Q: What does r2SCAN+rVV10 give for layered hexagonal GaN, held flat (stress-free) (remark: not checked against measurements)?
A: The energy relative to the wurtzite phase is 490.2 meV per formula unit.

Task: estimate the DFT-PBEsol result for zb-Al₀.₈₃Sc₀.₁₇N:Gd with Gd on 8.33% of cation sites (stress-free, one quasi-random Al36Sc8Gd4N48 cell) (remark: not checked against measurements).
Answer: energy relative to the wurtzite phase 80.0 meV per formula unit

Q: What does HSE06 on r2SCAN+rVV10 geometries give for layered hexagonal (held flat) ZnO with uncompensated vacancies on 2.08% of the O sites (stress-free, Zn48O47 cell) (remark: not checked against measurements)?
A: The energy relative to the wurtzite phase is 131.9 meV per formula unit.

Q: What does DFT-PBEsol give for NaCl-type AlN with 6.25% Zn and 2.08% Mo substitution on the cation sublattice (stress-free, one quasi-random Al44Zn3MoN48 cell) (remark: the same calculation in r2SCAN+rVV10 missed its lab check)?
A: The energy relative to the wurtzite phase is 224.8 meV per formula unit.

Task: estimate the r2SCAN+rVV10 result for NaCl-type GaN with Y substituting 25% of the cations (stress-free, one quasi-random Ga36Y12N48 cell) (remark: this method missed its lab check).
Answer: energy relative to the wurtzite phase 516.2 meV per formula unit

Q: What does HSE06 on r2SCAN+rVV10 geometries give for Al₀.₈₃Sc₀.₁₇N:In (16.7 cat%), layered hexagonal structure with the layers fixed flat (stress-free, one quasi-random Al32Sc8In8N48 cell) (remark: not checked against measurements)?
A: The energy relative to the wurtzite phase is 218.4 meV per formula unit.

Task: estimate the DFT-r2SCAN result for layered hexagonal (held flat) ZnO with Mg on 4.17% of the cation sites (stress-free, one quasi-random Zn46Mg2O48 cell) (remark: not checked against measurements).
Answer: energy relative to the wurtzite phase 111.2 meV per formula unit

Q: What does DFT-r2SCAN give for Al₀.₈₃Sc₀.₁₇N:Gd (12.5 cat%), layered hexagonal structure with the layers fixed flat (stress-free, one quasi-random Al34Sc8Gd6N48 cell) (remark: not checked against measurements)?
A: The energy relative to the wurtzite phase is 172.9 meV per formula unit.

Task: estimate the DFT (LDA) result for rock salt Al0.75Sc0.25N with Zn on 4.17% of the cation sites and O on 4.17% of the anion sites (stress-free, one quasi-random Al34Sc12Zn2N46O2 cell) (remark: the same calculation in r2SCAN+rVV10 missed its lab check).
Answer: energy relative to the wurtzite phase 78.2 meV per formula unit

Q: What does HSE06 on r2SCAN+rVV10 geometries give for NaCl-type AlN with 4.17% Ca and 4.17% Ti substitution on the cation sublattice (stress-free, one quasi-random Al44Ca2Ti2N48 cell) (remark: the same calculation in r2SCAN+rVV10 missed its lab check)?
A: The energy relative to the wurtzite phase is 283.5 meV per formula unit.

Q: What does HSE06 on r2SCAN+rVV10 geometries give for layered hexagonal (held flat) Al0.67Sc0.33N with Mg on 18.8% of the cation sites and compensating vacancies on 6.25% of the N sites (stress-free, one quasi-random Al23Sc16Mg9N45 cell) (remark: not checked against measurements)?
A: The energy relative to the wurtzite phase is -22.2 meV per formula unit.

Q: What does DFT (LDA) give for (Zn, O)-codoped zb-AlN (Zn on 8.33% of cation sites, O on 8.33% of anion sites) (stress-free, one quasi-random Al44Zn4N44O4 cell) (remark: not checked against measurements)?
A: The energy relative to the wurtzite phase is 33.1 meV per formula unit.